hexagonal Ni2Ge in P-62m / DFT (PBEsol) / density of states within about 0.2 eV of the Fermi level 0.392 states/eV per atom
tetragonal Y2Sc2Ge2N in I4/mmm / DFT (r2SCAN) / volume 20.0 Å³/atom
Pt5Au in P4/mmm, +2.4% biaxial strain in the (001) plane / HSE12 / calculated band gap 0.00 eV
tetragonal VNbCN in I41md / DFT (r2SCAN) / lattice constant a 4.306 Å / lattice constant c 8.657 Å / density 7.029 g/cm³ / mean distance to the nearest neighbour 2.074 Å
tetragonal Sr2Ca2Bi2S in I4/mmm / DD-RSH-CAM / calculated band gap 1.20 eV
cubic SrTiF6 in Fm-3m / DFT (PBEsol) / volume 19.5 Å³/atom
delafossite AgInO2 in R-3m, uniaxial ε_[1-100] = +2.4%, ε⊥ = 0 / PET-OMat-S (machine-learned potential) / energy relative to the unstrained cell 4.022 meV/atom / uniaxial stress, positive in tension 3.432 GPa
CdI2-type NiO2, shear strain of +3.6% between the [1-100] and [0001] directions / rVV10 (remark: doubtful: it relaxed to a cell whose proportions differ from the given one's by over 8%; without LO-TO splitting) / highest zone-center phonon frequency 617 cm-1
trigonal TaTi2Si3C6 in P3m1 / hybrid DFT (HSE06) (remark: doubtful: it includes the strain energy of another functional's geometry) / formation energy -0.13 eV/atom
hexagonal LaCuP in P63/mmc / DFT (r2SCAN) / volume 20.0 Å³/atom
MgMoN2 in P63/mmc / vdW-DF3-opt1 / lowest optical phonon at the zone centre (negative if imaginary) 122.0 cm⁻¹
orthorhombic Ba2Zn4AlGaGe2 in Amm2 / BEEF-vdW / volume 22.9 Å³/atom
trigonal GaAl5PAs5 in P3m1 / DFT (PBEsol) / hole mass (harmonic mean over directions) 0.254 m_e / shear modulus (Hill average) 39.89 GPa / Young's modulus (Hill average) 101.5 GPa / elastic constant C11 133.0 GPa / elastic constant C12 51.19 GPa
AuAgSn4 in P2/m / vdW-DF-cx (remark: without LO-TO splitting) / highest zone-center phonon frequency 150 cm-1
hexagonal CrRh2 in P63/mmc / DFT-LDA / volume 12.5 Å³/atom
tetragonal LiLa2AuO2Se2 in P-4m2, +2.4% biaxial strain parallel to (001), zero out-of-plane strain / DFT (r2SCAN) (remark: without LO-TO splitting) / highest zone-center phonon frequency 419 cm-1